Calculated properties

## Ta8CoSi3 in No. 67
r2SCAN results
formation energy from the elements: -0.5 eV/atom

## Ta3W2SiB2 in I4cm, partner: Cu(001)
r2SCAN results
r²SCAN adhesion energy per unit area on copper (001): 3.35 J m-2
ratio of work of adhesion to work of cohesion for the interface with Cu(001) (DFT-r2SCAN): 0.96

## R32 Ni3Se2(10-11) on Fm-3m LiH(100)
r²SCAN+rVV10 results
shortest film–substrate distance: 1.59 angstrom
interface dipole: 1.33 eV

## Fm-3m Xe(111) on F-43m ZnS(110)
r²SCAN+rVV10 results
work of separation: 0.163 J m-2
shortest film–substrate distance: 3.79 angstrom
interface dipole: -0.245 eV

## CaSO4(100) grown on BaZnOS(110)
r²SCAN+rVV10 with HSE06 band edges results
valence-band edge of the film above that of the substrate: -3.25 eV
conduction-band edge of the film above that of the substrate: 1.59 eV

## LaYScAlO6 in No. 2
r2SCAN results
smallest commensurate supercell area on Si(001) with at most 2% strain: 59 Å²
ε_misfit on Si(001) (best simple lattice match): 1.0 %

## TaB2(10-12) on top of BaTe(100)
r²SCAN+rVV10 results
shortest film–substrate distance: 2.82 angstrom
interface dipole: 1.30 eV

## spinel Sn2GeN4
HSE06 results
computed band-gap energy: 1.9 eV

## SrTiO3(110) grown on TiS3(001), lattice match 2
r²SCAN+rVV10 with HSE06 band edges results
valence-band edge of the film above that of the substrate: -1.08 eV
conduction-band edge of the film above that of the substrate: 1.17 eV

## HoHg(100) on top of LiF(100)
r²SCAN+rVV10 results
remark: this method failed a lab check: work of separation
work of separation: 0.291 J m-2

## TiSi2(010) (Cmcm) on top of Li3P(0001)
r²SCAN+rVV10 results
remark: this method failed a lab check: work of separation
work of separation: 1.36 J m-2

## Xe(110) on top of KDyS2(10-14)
r²SCAN+rVV10 results
work of separation: 0.134 J m-2
shortest film–substrate distance: 3.60 angstrom
interface dipole: -0.229 eV

## LaGa2(0001) on top of BeO(10-10)
r²SCAN+rVV10 results
shortest film–substrate distance: 2.54 angstrom
interface dipole: 0.686 eV

## NaBr(100) grown on Cu2O(110), lattice match 2
r²SCAN+rVV10 with HSE06 band edges results
valence-band edge of the film above that of the substrate: -2.46 eV
conduction-band edge of the film above that of the substrate: 0.922 eV

## Pm-3m KMgF3(100) on Fm-3m SnF3(100)
r²SCAN+rVV10 results
work of separation: 0.449 J m-2
shortest film–substrate distance: 2.01 angstrom
interface dipole: -0.0847 eV

## I41/a SrZnF4(101) on P63mc BeO(10-10)
r²SCAN+rVV10 results
work of separation: 1.44 J m-2
shortest film–substrate distance: 1.58 angstrom
interface dipole: -0.773 eV

## K on Si(110)
r²SCAN with HSE06 band edges results
n-type Schottky barrier: 0.689 eV
p-type Schottky barrier: 0.430 eV
experimental value: K on Si: Schottky barrier for electrons = 0.73 eV ((111) face, 80 K, n-type Si, polycrystalline metal, UHV cleaved, C-V)

## B2 nickel monoaluminide
r²SCAN+rVV10 results
work of adhesion to sapphire(0001) (r2SCAN+rVV10): 2.06 J m-2
γ_int with sapphire(0001) (r²SCAN+rVV10): 2.48 J m-2
r2SCAN+rVV10 adhesion-to-cohesion ratio on (0001) sapphire: 0.43

## Fm-3m NaCl(100) on Pm-3m LaAlO3(110), fit 3
r²SCAN+rVV10 with HSE06 band edges results
valence-band edge of the film above that of the substrate: -0.674 eV
conduction-band edge of the film above that of the substrate: 1.14 eV

## Cu(100) on top of ZnSb2O6(100), lattice match 2
r²SCAN+rVV10 results
remark: this method failed a lab check: work of separation
work of separation: 1.76 J m-2

## TiSi2(010) (Cmcm) on top of AlN(10-10)
r²SCAN+rVV10 results
shortest film–substrate distance: 1.86 angstrom
interface dipole: 2.07 eV

## Al2Si8C9O in No. 26
r²SCAN+rVV10 results
V/N: 10 Å3/atom

## YMgIr in No. 189
r2SCAN results
modulus of rigidity (G): 42 GPa
modulus of elasticity in tension: 110 GPa

## AlN(10-10) on top of B6O(10-11), lattice match 2
r²SCAN+rVV10 results
work of separation: 2.69 J m-2
shortest film–substrate distance: 1.59 angstrom
interface dipole: -1.22 eV

## ZnSbP in No. 92
r2SCAN results
V/N: 25 Å3/atom

## BaPd(010) on top of AlN(10-10)
r²SCAN+rVV10 results
shortest film–substrate distance: 2.75 angstrom
interface dipole: -2.08 eV

## Mn4Fe10AlB4 in No. 115
r2SCAN results
modulus of rigidity (G): 102 GPa
modulus of elasticity in tension: 259 GPa

## LaYO3(100) grown on ZnGa2O4(110)
r²SCAN+rVV10 with HSE06 band edges results
valence-band edge of the film above that of the substrate: -0.0534 eV
conduction-band edge of the film above that of the substrate: 1.88 eV

## MgBr2(0001) on top of SrMg2As2(0001)
r²SCAN+rVV10 results
work of separation: 0.199 J m-2
shortest film–substrate distance: 3.23 angstrom
interface dipole: -0.377 eV

## ZrSeS on Mo0.25W0.75S2
HSE06 with r²SCAN's spin-orbit shift results
computed bandgap of the bottom layer: 2.05 eV
computed bandgap of the top layer: 1.38 eV

## Y3BiTa2O12 in P2/c
PBEsol results
formation energy from the elements: -2.9 eV/atom

## WSSe/ZrS2 heterobilayer
HSE06 with r²SCAN's spin-orbit shift results
computed bandgap of the bottom layer: 1.98 eV
computed bandgap of the top layer: 1.90 eV